| Compound | Space group | Theory | Density [g/cm^3] | ΔE vs. competing phases [meV per atom] | Cohesion energy [eV/atom] |
|---|---|---|---|---|---|
| La$_2$ReO$_5$N | Pc, no. 7 | r²SCAN | 6.79 | 59 | 6.49 |